Simulation summary

Formula  Case  Theory  Remark  Result
K/Nb co-doped perovskite BaTiO3 (2 K_Ba + 2 Nb_Ti per 8 f.u.)  one SQS supercell relaxed to zero stress, Cm symmetry  r2SCAN+rVV10  not checked against measurements  effective coordination number of Ba 11.8; largest displacement of Ba from its ideal site 0.12 Å; mean bond length of Ti 1.942 Å; shortest bond of Ti 1.813 Å; effective coordination number of Ti 4.9; largest displacement of Ti from its ideal site 0.23 Å
monoclinic (P21/c) Hf0.5Zr0.5O2 with Ba on 6.25% of the cation sites and Nb on 12.5% of the cation sites  stress-free, one quasi-random Hf13Zr13Nb4Ba2O64 cell  r2SCAN+rVV10  the monoclinic phase is strongly distorted  effective coordination number of Ba 7.2; mean bond length of Ba 2.529 Å; effective coordination number of O 3.0; mean bond length of O 2.109 Å
Ba-substituted polar orthorhombic Hf0.5Zr0.5O2 with Ba on 6.25% of cation sites and 3.12% of the O sites vacant to compensate it  (111) film, ε_xx = ε_yy = 0%, single SQS cell (Hf15Zr15Ba2O62)  r2SCAN+rVV10  -  effective coordination number of Ba 6.8; mean bond length of Ba 2.607 Å; effective coordination number of Hf 6.6; mean bond length of Hf 2.126 Å; effective coordination number of Zr 6.4; mean bond length of Zr 2.138 Å
Hf0.25Zr0.75O2 + 3.12 at.% Ba (cation basis), orthorhombic Pbca, antipolar, with 1.56% of O sites empty to balance the dopant charge  fully relaxed, single Zr24Hf7BaO63 SQS  r2SCAN+rVV10  -  effective coordination number of Ba 7.2; mean bond length of Ba 2.616 Å; effective coordination number of Zr 6.6; mean bond length of Zr 2.144 Å; effective coordination number of Hf 6.8; mean bond length of Hf 2.136 Å